According to GGA-PBEsol, TaNi2Si2 (space group Fmmm) has a density of electronic states g(E) within roughly 0.4 eV on either side of the Fermi level of 0.513 states/eV per atom. According to HSE03, ordered Mg0.125Zn0.875S0.5Se0.5 (space group Cm) has a computed largest energy gap near the Fermi level of 2.556 eV and a computed gap between the highest occupied and lowest unoccupied levels of 2.556 eV. At the r²SCAN level, Sb substituting for Sn in L12 Pt3Sn (space group Pm-3m) (1 in 8) shows a density of electronic states g(E) within roughly 0.4 eV on either side of the Fermi level of 0.313 states/eV per atom. At the r²SCAN+rVV10 level, neutral O_i in TlMnAlF6 (space group P312) (27-atom host supercell) shows a net spin magnetic moment per cell of 13 Bohr magnetons and a maximum local spin moment of 4.423 Bohr magnetons. According to HISS, AgHS (space group Aem2) has a computed electronic band gap of 3.34 eV. According to HSE06+D3(BJ), an isolated sheet of Hf3S2SeTe3 (space group P31m) (2 monolayers) has a computed minimum direct band gap of 1.229 eV. According to mBEEF, Se_Sb in B5P2AsSb2 (space group C2) (1/8 substitution) (remark: doubtful: it includes the strain energy of another functional's geometry) has a substitution energy E_sub of 1.06 eV. At the WC level, MnFe4Pt4Ni (space group P4mm) (remark: not the ground state) shows a density of electronic states g(E) within roughly 0.4 eV on either side of the Fermi level of 0.790 states/eV per atom, a DOS spin polarization near EF of -44.01 % and a maximum local spin moment of 3.512 Bohr magnetons.